First-principles data

Crystal & Case & Functional & Remark & F 1s core-electron binding energy (CEBE) shift referenced to an isolated Hhfac molecule (F attached to C, 1.34 Å from the adjacent heavy atom) [eV] \\
\hline
HfO$_2$($\bar{1}$11) (monoclinic, clean surface) & F atom (in C5HF6O2; bonded to C, and to Hf of the surface) of reacted hexafluoroacetylacetone (enol) (split into C5HF6O2 (on Hf) and H (on O)), adsorption density 0.76 nm⁻² & PBEsol ΔSCF on r2SCAN+rVV10 geometries & not checked against measurements; other products may be lower & -0.84 \\